Simulation summary

Fe3AlO6 [R3, no. 146] / GGA-PBE / net spin moment: 0.50 μB per atom
MgAgSb [P4/mmm, no. 123] / PET-MAD, harmonic (on a structure that the potential relaxed and DFT didn't) / lowest zone-center optical phonon frequency (MLIP, imaginary shown as negative): 26 cm-1 / highest Γ-point phonon frequency without LO-TO splitting (machine-learning potential): 240 cm-1 / lowest phonon frequency at cell-doubling wavevectors from a machine-learning potential (negative if imaginary): 17 cm-1 / largest imaginary phonon frequency from a machine-learning potential (given as negative, 0 if none): 0 cm-1 / MLIP maximum phonon frequency: 240 cm-1 / MLIP-predicted mean phonon wavenumber: 110 cm-1
RbAg2EuTe4 [P4mm, no. 99] / r²SCAN+rVV10 / mass density: 6.71 g/cm3 / formation energy with respect to competing phases: -14 meV/atom / E_coh: 3.28 eV atom⁻¹ / total DOS at the Fermi energy: 0.56 per eV per atom
CsRbPd2F6 [P63/mmc, no. 194] / r²SCAN+rVV10 / site magnetic moment (max.): 1.27 μ_B / magnetization: 0.00 T / ferromagnetic stabilization energy relative to the lowest competing magnetic order: -209 meV per magnetic atom
LiMgRhSi [F-43m, no. 216] / r2SCAN meta-GGA / bulk modulus: 114 GPa
Nb4FeSi [P4/mcc, no. 124] / r2SCAN meta-GGA / cell volume per atom: 16.2 Å3/atom
monoclinic NaNiO2, j: 0.3, double counting: following, kelvin: 600 / PBEsol+DMFT at 600 K with J = 0.3 eV / magnetic-ion contribution to the states at the poorer edge of the DMFT gap (0 if there is no gap or a wide band sets it): 57 %
CaLu2HfO6 [Pmn21, no. 31], no spin / r2SCAN meta-GGA / mass density: 9.32 g/cm3 / E_coh: 7.00 eV atom⁻¹